Calculated properties

- Sc6PtSn2 (P31m), neutral Sc monovacancy (V_Sc) (14-fold site), 27-atom supercell: GGA-PBEsol DOS within ~0.4 eV of E_F 1.152 states/eV per atom